DFT results

(101)-oriented alpha-cristobalite SiO₂ with 4.9 Q3 Si-OH surface sites per nm², band of the O-H stretch of weakly hydrogen-bonded OH bonded to Si (one mode per cell) at the reacting site before the step O-SiMe3* + SiH2(NEt2)2 → O-SiH2(NEt2)* + SiMe3(NEt2) (earlier: SiMe3(NMe2) binds at O-H and loses NMe2 as HNMe2), cell covering 1.6 square nanometres
functional: r2SCAN+rVV10
mean length of the stretching bonds: 0.968 Å
Cartesian force constant between the bond's two atoms (along the bond): 47.1 eV/Å²
hydrogen-bond length from H to O: 2.30 Å